DFT results

With RPBE, we obtain for substitutional Mn on the Ir site at the Σ3 (111)[1-10] symmetric tilt grain boundary of CsCl-type IrAl (1 solute atom per 0.62 nm²) (remark: not checked against measurements) a segregation energy from a substitutional site in bulk IrAl (negative if bound) (most stable site) of 0.45 eV.